Calculated properties

| crystal | space group | theory | result |
|---|---|---|---|
| hexagonal Zn₃Rh₂La | P6/mmm | r²SCAN | field gradient Vzz (Zn) 6.67 ×10²¹ V/m²; field gradient's asymmetry (Zn) 0.32; quadrupole coupling size (Zn) 19.7 MHz; highest NQR line (Zn) 5.79 MHz |
| rhombohedral sodium hexahydroxostannate(IV) | R3̄ | r2SCAN+rVV10 | bulk modulus 37 GPa |
| tetragonal AlVAsO | P4/nmm | HSE06 | sizes of the largest moments within atomic spheres (V) 1.32 μB |
| triclinic Cu₂MnAs₂O₈ | P1̄ | r2SCAN+U | bulk modulus 100 GPa |
| orthorhombic Ca₂NaCl₅ | Cmcm | r2SCAN+rVV10 | mean Bader basin volume (Na) 9.6 Å³; mean Bader basin volume (Ca) 13.3 Å³; mean Bader basin volume (Cl) 35.6 Å³ |
| tetragonal Ag₂Cs₃Br₆ | I4/mmm | r2SCAN+rVV10 | energy of formation -1.32 eV/atom |
| SrNb(PO4)2 | C2/m | r²SCAN | bulk over shear modulus 1.77; longitudinal sound speed 5.72 km/s; transverse sound speed 3.24 km/s; mean sound speed 3.60 km/s; Debye temperature 449 K; minimum lattice thermal conductivity 1.2 W/(m K) |
| orthorhombic AlSc₃O | Cmcm | r²SCAN | permittivity at 633 nm (ε1) 1.1; permittivity at 633 nm (ε2) 13 |
| monoclinic C₂H₅N₄O₃PZn | C2/c | r2SCAN+rVV10 | bulk modulus 22 GPa |
| Co2GaGe | P4/mmm | r²SCAN | resistivity times mean free path along worst axis 10.9 ×10⁻¹⁶ Ω m²; spin polarisation of current 48 % |
| tetragonal BiCa₄Te₂I | I4/mmm | r2SCAN+rVV10 shifted to the HSE06 gap | calculated onset above band gap 0.19 eV; onset of direct absorption at 10 per μm 2.55 eV; direct absorption at 589 nm 3.3 per μm; efficiency of an ideal solar cell 0.5 μm thick by direct absorption 22.4 % |
| orthorhombic CrAg₅Cl₈ | Cmmm | r2SCAN+U | net moment 0.00 μB/atom |
| cubic Pu₃MnTl₄O₁₂ | Im3̄m | r2SCAN+U | other spins edge below the valence band top 0.15 eV; other spins edge above the conduction band bottom 0.91 eV |
| K2CrPN4 | I-4 | r²SCAN | plasma frequency 0.65 eV; rms Fermi velocity 1.96 ×10⁵ m/s; resistivity times mean free path 244 ×10⁻¹⁶ Ω m²; lowest plasma frequency 0.43 eV; highest plasma frequency 0.73 eV; resistivity times mean free path along best axis 201 ×10⁻¹⁶ Ω m² |
| PdCu6 | R-3m | r²SCAN | unscreened plasma energy of free electrons 7.51 eV; least unscreened plasma energy over polarisations 7.15 eV; plasmonic quality −ε1/ε2 at 633 nm 0.98; sunlight absorbed by an opaque piece 24 %; daylight through a 10 nm film 33 %; width of hyperbolic range 0.00 eV |
| trigonal Sn₂Pt₂BaLi | P3̄m1 | r²SCAN | unscreened plasma energy of free electrons 4.95 eV; least unscreened plasma energy over polarisations 1.28 eV; lowest plasmon 11.44 eV; plasmonic quality −ε1/ε2 at 633 nm 0.12; sunlight absorbed by an opaque piece 40 %; daylight through a 10 nm film 40 % |